Calculated properties

| compound | case | theory | remark | electrostatic potential step at p = 10×10¹³ cm⁻² [mV] | electrostatic potential step at p = 3×10¹³ cm⁻² [mV] | electrostatic potential step at p = 1×10¹³ cm⁻² [mV] | Δφ at zero carrier concentration [mV] | ΔV at ne = 1×10¹³ cm⁻² [mV] | ΔV at ne = 3×10¹³ cm⁻² [mV] |
|---|---|---|---|---|---|---|---|---|---|
| CuInP2S6-type monolayer of CuInP2Se6 in its polar form | the polar form is taken with its dipole pointing up, doped by two symmetric gates, carriers at 300 K, atoms held fixed, steps are vacuum above minus below, each extrapolated to the plane midway between the outermost atoms | DFT-LDA | not checked against measurements | 343.9 | 335.8 | 321.9 | 311.9 | 312.3 | 313.4 |